r²SCAN+rVV10 run on monoclinic Li₂PaSe₆Sn₃ (space group #12) finished: average Li Bader charge = 0.91 e, average Pa Bader charge = 2.03 e, average Sn Bader charge = 0.97 e, average Se Bader charge = -1.13 e
r2SCAN run on orthorhombic AgSc₆Te₂ (space group #62) finished: mean atoms-in-molecules (AIM) basin volume for Sc = 16.9 Å³, mean atoms-in-molecules (AIM) basin volume for Ag = 36.6 Å³, mean atoms-in-molecules (AIM) basin volume for Te = 37.0 Å³
r2SCAN run on trigonal Ba₃O₉PdTe₂ (space group #164) finished: tellurium electric field gradient (V_zz) = -3.34 ×10²¹ V/m², electric field gradient asymmetry η at the tellurium nucleus = 0.00
r2SCAN run on hexagonal Al₃CuLa₃Sn₂ (space group #189) finished: ε′(633 nm) = 1.3, imaginary permittivity ε″ at 633 nm = 27
r²SCAN+rVV10 run on K8PuO6 (space group R-3) finished: enthalpy of formation = -1.75 eV/atom
r2SCAN run on trigonal AgBr₉Cs₃Mn₂ (space group #164) finished: avg. spin mag. moment per Mn (own + induced) = 4.49 Bohr magnetons
r²SCAN+rVV10 run on rhombohedral BiCl₆InTl₂ (space group #146) finished: average Tl Bader charge = 0.76 e, average Bi Bader charge = 1.73 e, average In Bader charge = 0.82 e, average Cl Bader charge = -0.68 e
r2SCAN run on monoclinic F₈Pb₂Ti (space group #12) finished: lead electric field gradient (V_zz) = 15.8 ×10²¹ V/m², electric field gradient asymmetry η at the lead nucleus = 0.89, titanium electric field gradient (V_zz) = -4.26 ×10²¹ V/m², electric field gradient asymmetry η at the titanium nucleus = 0.04, Ti quadrupolar coupling constant C_Q (absolute value) = 25.5 MHz, highest ν_NQR(Ti) = 5.45 MHz
r²SCAN+rVV10 run on rhombohedral S₈SbZr₃ (space group #166) finished: average Zr Bader charge = 2.19 e, average Sb Bader charge = 1.54 e, average S Bader charge = -1.02 e
HSE06 run on monoclinic C₆H₁₁Cl₁₃N₂Zn₆ (space group #5) finished: theoretical smallest direct band-gap energy E_g,dir = 5.22 eV, theoretical band gap including spin-orbit coupling = 5.22 eV
r²SCAN+U run on monoclinic Fe₇MnO₃₂P₈ (space group #6) finished: Mn 3d orbital occupancy per atom = 4.9, occupied Mn 3d band centre relative to the VBM = -3.24 eV, Fe 3d orbital occupancy per atom = 5.6, occupied Fe 3d band centre relative to the VBM = -5.87 eV, P 3p orbital occupancy per atom = 1.0, occupied P 3p band centre relative to the VBM = -5.28 eV
r2SCAN run on orthorhombic LuO₆Pu₂ (space group #71) finished: net spin moment = 0.78 μB/atom
r2SCAN run on tetragonal AuIn₃Pd₄ (space group #123) finished: average Pd Bader charge = -0.44 e, average Au Bader charge = -0.36 e, average In Bader charge = 0.71 e
r2SCAN run on WC-type AsTa finished: mean atomic volume = 17.4 A^3/atom
r2SCAN run on orthorhombic Al₄AuCa (space group #63) finished: hyperbolic bandwidth = 0.00 eV, average interband dielectric loss factor ε″ over the 800–2500 nm band = 40
r²SCAN shifted to the HSE06 gap run on tetragonal CdO (space group #140) finished: RI at 589 nm (polarization ⊥ c) = 2.33, refractive index along the c axis at 589 nm = 2.28; vs measured: CdO (Fm-3m): refractive index 2.49 (at 670.8 nm, 298 K)
r²SCAN+rVV10 run on orthorhombic Po₄Ra₅S (space group #71) finished: enthalpy of formation = -1.82 eV/atom
r2SCAN run on orthorhombic Cu₃Pd₄Pt (space group #71) finished: DOS at the Fermi level = 0.79 per eV per atom
r²SCAN+rVV10 run on monoclinic Br₄HgKLi (space group #11) finished: enthalpy of formation = -1.26 eV/atom
r²SCAN+rVV10 run on triclinic C₆H₇N₃OS (space group #2) finished: enthalpy of formation = -0.14 eV/atom
HSE06 run on SnGeSi2 (space group I-42d) finished: theoretical electronic band gap = 1.05 eV
r²SCAN+U shifted to the HSE06 gap run on monoclinic FeLaMnO₆Sr (space group #8) finished: RI (long-wavelength limit) = 2.44, high-frequency dielectric constant ε_∞ = 5.95, n(589 nm) = 2.64, birefringence Δn at long wavelengths = 0.023, birefringence at 589 nm = 0.029, energy at which direct absorption first reaches 1 per micrometre = 3.19 eV
r2SCAN run on cubic AgAlCuY (space group #216) finished: shortest Cu–Al distance = 2.87 Å, shortest Y–Ag distance = 2.87 Å, shortest Y–Cu distance = 2.87 Å
r²SCAN+U shifted to the HSE06 gap run on rhombohedral Ni₃O₂₄P₆Sn₂Ti (space group #146) finished: RI at 589 nm (polarization ⊥ c) = 1.79, refractive index along the c axis at 589 nm = 1.86